DFT results

We ran HSE06 hybrid DFT on SiPN3 (Cc, monoclinic) and found that its theoretical least direct gap is 5.51 eV and its theoretical band gap with spin-orbit coupling is 5.40 eV.
When K2MnCl4F2 (C2/m) is calculated with r2SCAN+U, the energy above hull is 21 meV/atom and the density is 2.53 g/cm³.
When Sr2CuAs2 (C2/m, monoclinic) is calculated with r2SCAN+rVV10, the plasma frequency is 0.38 eV, the rms Fermi velocity is 2.13 ×10⁵ m/s, the resistivity times mean free path is 883 ×10⁻¹⁶ Ω m², the lowest plasma frequency is 0.23 eV, the highest plasma frequency is 0.53 eV and the resistivity times mean free path along best axis is 507 ×10⁻¹⁶ Ω m².
We ran r2SCAN+U+rVV10 on Na2CeCuCl8 (P-1, triclinic) and found that its mean Bader basin volume (Na) is 9.2 Å³, its mean Bader basin volume (Ce) is 17.7 Å³, its mean Bader basin volume (Cu) is 11.5 Å³ and its mean Bader basin volume (Cl) is 31.7 Å³.
We ran r2SCAN shifted to the HSE06 gap on Cs2PdIrO4 (Amm2) and found that its theoretical onset above band gap is 0.04 eV, its onset of direct absorption at 10 per μm is 2.63 eV, its direct absorption at 589 nm is 0.00 per μm and its efficiency of an ideal solar cell 0.5 μm thick by direct absorption is 9.7 %.
We ran HSE06 hybrid DFT on Cs2NaCrBr6 (P-3m1, trigonal) and found that its theoretical band gap is 3.09 eV.
When Ba4CmIr3O12 (C2/m, monoclinic) is calculated with r2SCAN meta-GGA, the nearest neighbours (Ir–O) is 1.94 Å, the nearest neighbours (Cm–O) is 2.24 Å and the nearest neighbours (Ba–O) is 2.74 Å.
When Ba2MnCrO6 (C2/m, monoclinic) is calculated with r2SCAN+U, the elastic constant (C44) is 6.1 GPa, the elastic constant (C55) is 7.9 GPa, the elastic constant (C66) is 46.9 GPa, the elastic constant (C15) is 5.7 GPa, the elastic constant (C25) is 5.1 GPa and the elastic constant (C35) is 6.7 GPa.
When Ca2PtZn3 (P6_3/mmc, hexagonal) is calculated with r2SCAN meta-GGA, the colour CIELAB (L*) is 82, the colour CIELAB (a*) is -3, the colour CIELAB (b*) is 3 and the colour CIELAB (C*) is 4.
We ran r2SCAN meta-GGA on Mg2Pd3Sn3 (P6_3/mcm, hexagonal) and found that its quadrupole coupling size (Pd) is 52.9 MHz, its highest NQR line (Pd) is 15.9 MHz, its field gradient Vzz (Sn) is 17.8 ×10²¹ V/m² and its field gradient's asymmetry (Sn) is 0.57.
When Pd8Cu2Ag (C2/m, monoclinic) is calculated with r2SCAN meta-GGA, the resistivity times mean free path along worst axis is 14.5 ×10⁻¹⁶ Ω m² and the spin polarisation of current is 11 %.
When Na2MgHfSe4 (P2/m) is calculated with r2SCAN meta-GGA, the electron mass (along b) is 0.22 m_e, the electron mass (along [101]) is 1.0 m_e and the electron mass (at 4° from [10−1]) is 48 m_e.